Simulation summary

rev-vdW-DF2 run on the reaction cyclo[CCHCH(O)CH2CH2CH]* + O* → cyclo[CCCH2CH2CH(O)CH]* + OH* on Ru(0001) (remark: this method missed its lab check) finished: activation energy relative to the separately adsorbed reactants = 1.42 eV
optB88-vdW//rev-vdW-DF2 run on reaction MoH2(EtCp)2* + O* → MoH2(cyclo[C(CHCH3)CHCHCHCH])(EtCp)* + OH* on Mo(110) (remark: the same calculation in rev-vdW-DF2 missed its lab check) finished: activation energy relative to the separately adsorbed reactants = 1.42 eV